With r²SCAN with half a core hole, we obtain for an O atom (neighbours Ga at 1.90 Å (which has 4 O), Zn at 1.97 Å (4 O), Zn at 2.02 Å (4 O), Zn at 2.09 Å (4 O); 1.88 Å from the defect) at an O vacancy (charge +2; the missing O was bonded to 1 Ga and 2 Zn; nearest metals Zn at 1.8 Å, Ga at 2.4 Å, Zn at 2.5 Å, Zn at 2.7 Å and Ga at 2.8 Å) in amorphous indium gallium zinc oxide with an atomic ratio of In:Ga:Zn = 1:3:6 (broadening of 1 eV, energy axis shifted so the ZnO peak matches experiment) (remark: not checked against measurements; a learned potential made the glass; includes a lasting rearrangement of the glass) a σ_peak (O K-edge absorption, 1st of 3 peaks) of 1.17 Mb, a X-ray absorption cross-section σ at the 2nd of 3 O K-edge peaks of 1.20 Mb and an O K-edge NEXAFS cross section at the 3rd of 3 maxima of 0.84 Mb. Calculations on an O atom (neighbours Ga at 1.81 Å (which has 4 O), Ga at 1.90 Å (3 O), Zn at 1.96 Å (4 O); 3.1 Å from the defect) at an O vacancy (charge 0; the missing O was bonded to 3 Ga; nearest metals Ga at 1.5 Å, Ga at 1.5 Å, Ga at 2.4 Å, Ga at 2.9 Å and Ga at 3.3 Å) in Ga-Zn-O in the amorphous phase (Ga:Zn at. ratio 5:1) (broadening of 1 eV, energy axis shifted so the ZnO peak matches experiment) with r²SCAN with half a core hole (remark: not checked against measurements; a learned potential made the glass) yield a σ_peak (O K-edge absorption, 1st of 3 peaks) of 1.02 Mb, a X-ray absorption cross-section σ at the 2nd of 3 O K-edge peaks of 1.05 Mb and an O K-edge NEXAFS cross section at the 3rd of 3 maxima of 0.41 Mb. Calculations on an O atom (neighbours Ga at 1.93 Å (which has 6 O), Ga at 1.94 Å (5 O), In at 2.04 Å (5 O)) in In-Ga-O in the amorphous phase (In:Ga at. ratio 3:1) (undefected host, quenched structure no. 5, broadening width 1 eV, energies corrected to reproduce the experimental peak in ZnO) with r²SCAN with a full core hole (remark: not checked against measurements; a learned potential made the glass) yield a σ_peak (O K-edge absorption, 1st of 2 peaks) of 1.25 Mb and a X-ray absorption cross-section σ at the 2nd of 2 O K-edge peaks of 0.73 Mb. With r²SCAN with half a core hole, we obtain for an O atom (neighbours Zn at 1.92 Å (which has 4 O), Ga at 2.07 Å (5 O), Zn at 2.24 Å (5 O), In at 2.30 Å (5 O), In at 2.34 Å (5 O); 2.88 Å from the defect) at an O vacancy (charge +2; the missing O was bonded to 3 In and 1 Zn; nearest metals In at 2.3 Å, In at 2.3 Å, In at 2.4 Å, Zn at 2.8 Å and Zn at 3.3 Å) in amorphous indium gallium zinc oxide with an atomic ratio of In:Ga:Zn = 2:1:3 (broadening of 1 eV, energy axis shifted so the ZnO peak matches experiment) (remark: not checked against measurements; a learned potential made the glass) a σ_peak (O K-edge absorption, 1st of 4 peaks) of 1.06 Mb, a X-ray absorption cross-section σ at the 2nd of 4 O K-edge peaks of 0.96 Mb, an O K-edge NEXAFS cross section at the 3rd of 4 maxima of 0.87 Mb and an O K-edge XAS peak cross-section (peak 4 of 4) of 0.43 Mb. Calculations on an O atom (neighbours Ga at 1.81 Å (which has 4 O), Ga at 1.89 Å (6 O), Zn at 2.05 Å (5 O)) in amorphous In-Ga-Zn oxide (In:Ga:Zn = 1:4:1) (defect-free, quenched sample 8, 1 eV broadening, energy scale calibrated to ZnO's measured peak) with LAK with a full core hole on r²SCAN geometries (remark: not checked against measurements; a learned potential made the glass) yield a σ_peak (O K-edge absorption, 1st of 3 peaks) of 1.18 Mb, a X-ray absorption cross-section σ at the 2nd of 3 O K-edge peaks of 0.69 Mb and an O K-edge NEXAFS cross section at the 3rd of 3 maxima of 0.49 Mb. Calculations on an O atom (neighbours Ga at 2.05 Å (which has 5 O), In at 2.16 Å (5 O), In at 2.21 Å (4 O), In at 2.23 Å (5 O); 2.44 Å from the defect) at an O vacancy (charge 0; the missing O was bonded to 2 In and 1 Ga; nearest metals In at 2.4 Å, In at 2.5 Å, Ga at 3.1 Å, Ga at 3.4 Å and In at 3.5 Å) in low-density a-InGaZnO₄ (ρ = 5.24 g/cm³) (broadening of 1 eV, energy axis shifted so the ZnO peak matches experiment) with LAK with a full core hole on r²SCAN geometries (remark: not checked against measurements; a learned potential made the glass) yield a σ_peak (O K-edge absorption, 1st of 3 peaks) of 1.07 Mb, a X-ray absorption cross-section σ at the 2nd of 3 O K-edge peaks of 0.86 Mb and an O K-edge NEXAFS cross section at the 3rd of 3 maxima of 0.46 Mb. With r²SCAN with a full core hole, we obtain for an O atom (neighbours Ga at 1.92 Å (which has 5 O), In at 2.17 Å (6 O), In at 2.20 Å (5 O), In at 2.32 Å (5 O)) in amorphous indium gallium zinc oxide with an atomic ratio of In:Ga:Zn = 3:2:1 (undefected host, quenched structure no. 1, broadening width 1 eV, energies corrected to reproduce the experimental peak in ZnO) (remark: not checked against measurements; a learned potential made the glass) a σ_peak (O K-edge absorption, 1st of 2 peaks) of 1.33 Mb and a X-ray absorption cross-section σ at the 2nd of 2 O K-edge peaks of 0.76 Mb. Calculations on an O atom (neighbours Ga at 1.94 Å (which has 4 O), Ga at 1.95 Å (4 O), Ga at 2.17 Å (5 O), In at 2.25 Å (5 O)) in In-Ga-O in the amorphous phase (In:Ga at. ratio 1:1) (undefected host, quenched structure no. 8, broadening width 1 eV, energies corrected to reproduce the experimental peak in ZnO) with r²SCAN with half a core hole (remark: not checked against measurements; a learned potential made the glass) yield a σ_peak (O K-edge absorption, 1st of 2 peaks) of 1.52 Mb and a X-ray absorption cross-section σ at the 2nd of 2 O K-edge peaks of 1.14 Mb. Calculations on an O atom (neighbours Zn at 1.96 Å (which has 4 O), In at 2.06 Å (5 O), In at 2.10 Å (5 O); 2.63 Å from the defect) at an O vacancy (charge 0; the missing O was bonded to 2 Ga and 1 Zn; nearest metals Ga at 1.5 Å, Zn at 1.8 Å, In at 2.5 Å, Ga at 3.0 Å and Zn at 3.2 Å) in amorphous indium gallium zinc oxide with an atomic ratio of In:Ga:Zn = 2:3:1 (broadening of 1 eV, energy axis shifted so the ZnO peak matches experiment) with r²SCAN with half a core hole (remark: not checked against measurements; a learned potential made the glass) yield a σ_peak (O K-edge absorption, 1st of 3 peaks) of 1.00 Mb, a X-ray absorption cross-section σ at the 2nd of 3 O K-edge peaks of 0.83 Mb and an O K-edge NEXAFS cross section at the 3rd of 3 maxima of 0.80 Mb. With r²SCAN with a full core hole, we obtain for an O atom (of a hydroxyl; neighbours Zn at 2.18 Å (which has 5 O), In at 2.24 Å (5 O), In at 2.25 Å (5 O); H at 0.986 Å; 0.99 Å from the defect) at interstitial H (charge +1; as a hydroxyl; nearest metals Zn at 2.3 Å, Zn at 2.3 Å, Zn at 2.6 Å, In at 2.6 Å and In at 2.8 Å) in amorphous In-Zn oxide (In:Zn = 1:1) (1 eV broadening, energy scale calibrated to ZnO's measured peak) (remark: not checked against measurements; a learned potential made the glass) a σ_abs at the only O K-edge peak of 1.23 Mb. Calculations on an O atom (of a hydroxyl; neighbours In at 2.12 Å (which has 6 O), In at 2.12 Å (6 O); H at 0.966 Å; 0.97 Å from the defect) at interstitial H (charge +1; as a hydroxyl; nearest metals In at 2.5 Å, In at 2.5 Å, Ga at 2.5 Å, Ga at 2.5 Å and In at 2.9 Å) in amorphous indium gallium zinc oxide with an atomic ratio of In:Ga:Zn = 2:1:1 (broadening of 1 eV, energy axis shifted so the ZnO peak matches experiment) with r²SCAN with a full core hole (remark: not checked against measurements; a learned potential made the glass) yield a σ_peak (O K-edge absorption, 1st of 3 peaks) of 1.77 Mb, a X-ray absorption cross-section σ at the 2nd of 3 O K-edge peaks of 0.86 Mb and an O K-edge NEXAFS cross section at the 3rd of 3 maxima of 0.92 Mb. With r²SCAN with a full core hole, we obtain for an O atom (neighbours In at 2.09 Å (which has 6 O), In at 2.12 Å (6 O), In at 2.12 Å (6 O)) in In-Zn-O in the amorphous phase (In:Zn at. ratio 2:1) (undefected host, quenched structure no. 7, broadening width 1 eV, energies corrected to reproduce the experimental peak in ZnO) (remark: not checked against measurements; a learned potential made the glass) a σ_peak (O K-edge absorption, 1st of 2 peaks) of 1.15 Mb and a X-ray absorption cross-section σ at the 2nd of 2 O K-edge peaks of 0.81 Mb. Calculations on an O atom (neighbours Zn at 1.88 Å (which has 4 O), Zn at 1.95 Å (4 O), Zn at 1.97 Å (4 O), Zn at 2.34 Å (5 O)) in Ga-Zn-O in the amorphous phase (Ga:Zn at. ratio 1:5) (undefected host, quenched structure no. 2, broadening width 1 eV, energies corrected to reproduce the experimental peak in ZnO) with r²SCAN with a full core hole (remark: not checked against measurements; a learned potential made the glass) yield a σ_peak (O K-edge absorption, 1st of 3 peaks) of 1.10 Mb, a X-ray absorption cross-section σ at the 2nd of 3 O K-edge peaks of 0.93 Mb and an O K-edge NEXAFS cross section at the 3rd of 3 maxima of 0.43 Mb. With LAK with a full core hole on r²SCAN geometries, we obtain for an O atom (neighbours In at 2.05 Å (which has 5 O), In at 2.21 Å (6 O), In at 2.21 Å (5 O)) in In-Zn-O in the amorphous phase (In:Zn at. ratio 5:1) (undefected host, quenched structure no. 7, broadening width 1 eV, energies corrected to reproduce the experimental peak in ZnO) (remark: not checked against measurements; a learned potential made the glass) a σ_peak (O K-edge absorption, 1st of 4 peaks) of 1.02 Mb, a X-ray absorption cross-section σ at the 2nd of 4 O K-edge peaks of 0.71 Mb, an O K-edge NEXAFS cross section at the 3rd of 4 maxima of 0.57 Mb and an O K-edge XAS peak cross-section (peak 4 of 4) of 0.33 Mb. With r²SCAN with half a core hole, we obtain for an O atom (neighbours Zn at 1.87 Å (which has 4 O), Zn at 1.89 Å (4 O), Zn at 1.89 Å (4 O)) in In-Zn-O in the amorphous phase (In:Zn at. ratio 1:5) (quenched configuration 1, free of defects, after an energy-lowering rearrangement, broadening width 1 eV, measured ZnO peak used as the energy calibration standard) (remark: not checked against measurements; a learned potential made the glass) a σ_peak (O K-edge absorption, 1st of 4 peaks) of 0.97 Mb, a X-ray absorption cross-section σ at the 2nd of 4 O K-edge peaks of 0.87 Mb, an O K-edge NEXAFS cross section at the 3rd of 4 maxima of 0.55 Mb and an O K-edge XAS peak cross-section (peak 4 of 4) of 0.61 Mb. With LAK with a full core hole on r²SCAN geometries, we obtain for an O atom (neighbours Ga at 1.85 Å (which has 4 O), Ga at 1.86 Å (4 O), In at 2.11 Å (5 O)) in In-Ga-O in the amorphous phase (In:Ga at. ratio 1:2) (undefected host, quenched structure no. 8, broadening width 1 eV, energies corrected to reproduce the experimental peak in ZnO) (remark: not checked against measurements; a learned potential made the glass) a σ_peak (O K-edge absorption, 1st of 4 peaks) of 1.34 Mb, a X-ray absorption cross-section σ at the 2nd of 4 O K-edge peaks of 1.12 Mb, an O K-edge NEXAFS cross section at the 3rd of 4 maxima of 0.43 Mb and an O K-edge XAS peak cross-section (peak 4 of 4) of 0.39 Mb. With LAK with a full core hole on r²SCAN geometries, we obtain for an O atom (neighbours Zn at 1.97 Å (which has 4 O), Zn at 1.98 Å (5 O), In at 2.10 Å (6 O), In at 2.27 Å (5 O)) in amorphous In-Ga-Zn oxide (In:Ga:Zn = 1:1:4) (defect-free, quenched sample 6, 1 eV broadening, energy scale calibrated to ZnO's measured peak) (remark: not checked against measurements; a learned potential made the glass) a σ_peak (O K-edge absorption, 1st of 2 peaks) of 0.66 Mb and a X-ray absorption cross-section σ at the 2nd of 2 O K-edge peaks of 1.08 Mb. With r²SCAN with half a core hole, we obtain for an O atom (neighbours In at 2.03 Å (which has 5 O), In at 2.12 Å (5 O), In at 2.17 Å (5 O); 2.7 Å from the defect) at an O vacancy (charge 0; the missing O was bonded to 3 In; nearest metals In at 1.7 Å, In at 2.1 Å, In at 2.5 Å, In at 3.1 Å and In at 3.1 Å) in amorphous indium gallium zinc oxide with an atomic ratio of In:Ga:Zn = 4:1:1 (broadening of 1 eV, energy axis shifted so the ZnO peak matches experiment) (remark: not checked against measurements; a learned potential made the glass; it may ionize in a larger cell) a σ_peak (O K-edge absorption, 1st of 4 peaks) of 1.05 Mb, a X-ray absorption cross-section σ at the 2nd of 4 O K-edge peaks of 0.78 Mb, an O K-edge NEXAFS cross section at the 3rd of 4 maxima of 0.98 Mb and an O K-edge XAS peak cross-section (peak 4 of 4) of 0.55 Mb. With r²SCAN with a full core hole, we obtain for an O atom (neighbours Ga at 1.85 Å (which has 4 O), Zn at 1.92 Å (4 O), In at 2.06 Å (4 O); 3.03 Å from the defect) at an O vacancy (charge 0; the missing O was bonded to 1 In, 1 Ga and 1 Zn; nearest metals Ga at 1.7 Å, Zn at 1.7 Å, In at 2.9 Å, Ga at 3.1 Å and Ga at 3.2 Å) in amorphous In-Ga-Zn oxide (In:Ga:Zn = 1:2:1) (1 eV broadening, energy scale calibrated to ZnO's measured peak) (remark: not checked against measurements; a learned potential made the glass; includes a lasting rearrangement of the glass) a σ_peak (O K-edge absorption, 1st of 4 peaks) of 0.91 Mb, a X-ray absorption cross-section σ at the 2nd of 4 O K-edge peaks of 0.90 Mb, an O K-edge NEXAFS cross section at the 3rd of 4 maxima of 0.65 Mb and an O K-edge XAS peak cross-section (peak 4 of 4) of 0.44 Mb. With r²SCAN with a full core hole, we obtain for an O atom (neighbours Ga at 1.81 Å (which has 4 O), Ga at 1.86 Å (5 O), Ga at 2.15 Å (5 O)) in amorphous Ga₂O₃ (undefected host, quenched structure no. 6, broadening width 1 eV, energies corrected to reproduce the experimental peak in ZnO) (remark: not checked against measurements; a learned potential made the glass) a σ_peak (O K-edge absorption, 1st of 4 peaks) of 1.13 Mb, a X-ray absorption cross-section σ at the 2nd of 4 O K-edge peaks of 0.96 Mb, an O K-edge NEXAFS cross section at the 3rd of 4 maxima of 0.84 Mb and an O K-edge XAS peak cross-section (peak 4 of 4) of 0.39 Mb. With r²SCAN with half a core hole, we obtain for an O atom (neighbours Zn at 2.06 Å (which has 4 O), In at 2.14 Å (6 O), In at 2.20 Å (5 O), In at 2.22 Å (5 O); 2.68 Å from the defect) at an O vacancy (charge +2; the missing O was bonded to 2 In and 2 Zn; nearest metals Zn at 2.2 Å, In at 2.5 Å, Zn at 2.6 Å, In at 2.7 Å and Zn at 3.6 Å) in amorphous indium gallium zinc oxide with an atomic ratio of In:Ga:Zn = 3:1:1 (broadening of 1 eV, energy axis shifted so the ZnO peak matches experiment) (remark: not checked against measurements; a learned potential made the glass) a σ_peak (O K-edge absorption, 1st of 3 peaks) of 1.25 Mb, a X-ray absorption cross-section σ at the 2nd of 3 O K-edge peaks of 0.81 Mb and an O K-edge NEXAFS cross section at the 3rd of 3 maxima of 0.99 Mb. With r²SCAN with a full core hole, we obtain for an O atom (neighbours Zn at 1.97 Å (which has 4 O), In at 2.04 Å (6 O), In at 2.09 Å (5 O)) in amorphous indium gallium zinc oxide with an atomic ratio of In:Ga:Zn = 2:1:2 (undefected host, quenched structure no. 6, broadening width 1 eV, energies corrected to reproduce the experimental peak in ZnO) (remark: not checked against measurements; a learned potential made the glass) a σ_peak (O K-edge absorption, 1st of 4 peaks) of 0.97 Mb, a X-ray absorption cross-section σ at the 2nd of 4 O K-edge peaks of 0.86 Mb, an O K-edge NEXAFS cross section at the 3rd of 4 maxima of 0.79 Mb and an O K-edge XAS peak cross-section (peak 4 of 4) of 0.44 Mb. With LAK with a full core hole on r²SCAN geometries, we obtain for an O atom (neighbours Ga at 1.88 Å (which has 5 O), Zn at 1.98 Å (6 O), Ga at 1.99 Å (5 O), Zn at 2.13 Å (5 O)) in Ga-Zn-O in the amorphous phase (Ga:Zn at. ratio 2:1) (undefected host, quenched structure no. 3, broadening width 1 eV, energies corrected to reproduce the experimental peak in ZnO) (remark: not checked against measurements; a learned potential made the glass) a σ_peak (O K-edge absorption, 1st of 3 peaks) of 1.08 Mb, a X-ray absorption cross-section σ at the 2nd of 3 O K-edge peaks of 0.99 Mb and an O K-edge NEXAFS cross section at the 3rd of 3 maxima of 0.31 Mb. Calculations on an O atom (of a hydroxyl; neighbours In at 2.15 Å (which has 6 O), In at 2.16 Å (5 O); H at 1.005 Å; 1.01 Å from the defect) at interstitial H (charge +1; as a hydroxyl; nearest metals Zn at 2.2 Å, In at 2.5 Å, In at 2.7 Å, Zn at 2.8 Å and Zn at 2.9 Å) in In-Zn-O in the amorphous phase (In:Zn at. ratio 1:2) (broadening of 1 eV, energy axis shifted so the ZnO peak matches experiment) with LAK with a full core hole on r²SCAN geometries (remark: not checked against measurements; a learned potential made the glass) yield a σ_peak (O K-edge absorption, 1st of 2 peaks) of 0.74 Mb and a X-ray absorption cross-section σ at the 2nd of 2 O K-edge peaks of 1.40 Mb. With r²SCAN with half a core hole, we obtain for an O atom (neighbours Ga at 1.82 Å (which has 4 O), Zn at 1.93 Å (4 O), In at 2.04 Å (5 O)) in amorphous indium gallium zinc oxide with an atomic ratio of In:Ga:Zn = 1:1:2 (undefected host, quenched structure no. 5, broadening width 1 eV, energies corrected to reproduce the experimental peak in ZnO) (remark: not checked against measurements; a learned potential made the glass) a σ_peak (O K-edge absorption, 1st of 3 peaks) of 0.80 Mb, a X-ray absorption cross-section σ at the 2nd of 3 O K-edge peaks of 0.94 Mb and an O K-edge NEXAFS cross section at the 3rd of 3 maxima of 0.99 Mb.